DFT results

According to revTPSS, Sc3TaO7 [C2221, No. 20] (+1% biaxial strain in the (001) plane) has a me* of 1.48 mₑ.
According to MACE-MPA-0 (machine-learned potential), Pb2BiVO6 [Pmm2, No. 25] (remark: without LO-TO splitting) has a highest-frequency Γ mode without LO–TO splitting of 904 cm^-1.
At the PET-OMat-S (machine-learned potential) level, Cd2ZnSe3 [I-4m2, No. 119] (+3% biaxial strain in the (001) plane) shows a cell volume per atom of 28.2 Å³ per atom.
At the DFT-PBEsol level, Ag5CuSn2 [Pmm2, No. 25] (+3% biaxial strain in the (001) plane) shows a mean density of states in a window of roughly ±0.2 eV centred on EF of 0.255 states/eV per atom and a mean biaxial stress (tension positive) of 3.575 GPa.